First-principles data

DFT-r2SCAN gives HfZr$_2$N$_3$ in C2/m (Immm order) a computed band gap of 0.00 eV.

SCAN gives In$_2$GeSiO$_7$ in Cm (+3% biaxial strain in the (001) plane, other dimensions held) a computed band gap of 2.53 eV.

HSE06@PBE predicts that Mo$_2$SSe$_3$ in P3m1 has a computed band gap of 1.11 eV.

rSCAN predicts that BaSrTa$_2$O$_6$ in P4/mmm has a computed band gap of 0.00 eV.

TASK gives Zn6S5Se in P3m1 a computed band gap of 3.50 eV.

DFT-PBEsol gives Pb2AlNbO6 in Pmm2 a computed band gap of 1.49 eV.

MS2 predicts that Sn$_4$S$_2$SeTe in C2/m (+1% biaxial strain in the (100) plane) has a computed band gap of 0.00 eV.

PBE+U predicts that HfSn$_3$O$_8$ in Cm (on the lattice of HfTi3O8) has a computed band gap of 2.74 eV.